Computed values

F6 Pa1 Rb1 (No. 67) by HISS -> calculated HISS band gap 7.63 eV, calculated difference between the lowest direct and fundamental band gaps (E_dir − Eg) in HISS 0.00 eV
Zr9C6As4 (C2/m), (100) surface by r²SCAN -> specific surface energy 1.53 J/m^2
Ir3 Sn1 Y3 (No. 63) by r²SCAN -> bulk elastic modulus 121 GPa
Mg3Ga2Te4O18 (P321), (0001) surface by r²SCAN (remark: may be polar) -> specific surface energy 1.08 J/m^2
Bi1 Mn1 S4 Sb1 (No. 36) by r2SCAN+rVV10 -> E_exfol 29.5 meV/Å², exfoliation energy without dispersion correction 13.2 meV/Å²
CuHg2Be2GaTe6 (P21), interstitial H by r2SCAN+rVV10, against HSE06's band edges -> depth of the deepest CTL from the closest band edge 0.37 eV, donor ionization energy ΔED from the conduction band edge 1.06 eV, acceptor level above the VBM 0.37 eV, formation energy of interstitial H⁺ with the Fermi level at the valence band maximum 1.41 eV
Ti2GaGeSbTe (P-4m2) by r²SCAN -> mean atomic volume 19.2 Å³ per atom
RhSn11Ge4O31F (Fmm2) by r²SCAN -> magnetization M 0.00 μ_B/atom
half-Heusler HfNiSn (F-43m), neutral Ni vacancy by r2SCANh -> vacancy-induced change in total magnetic moment 0.00 μB
GeSe2 (Fdd2), As on Se's site by the study of a defect (r2SCAN+rVV10, against HSE06's band edges) -> defect formation energy at mid-gap under the most favorable growth conditions 0.96 eV
Cu4 Hf3 S8 (No. 212) by r2SCAN+rVV10 -> mean atomic volume 19.3 Å³ per atom
Ag1 Ca7 Cl4 Cu6 O12 (No. 38) by r2SCAN+rVV10 -> ρ_calc 4.55 g/cc, energy relative to the most stable decomposition products 43 meV per atom, cohesive energy per atom 4.76 eV/atom, electronic density of states at the Fermi level N(EF) 0.12 per eV per atom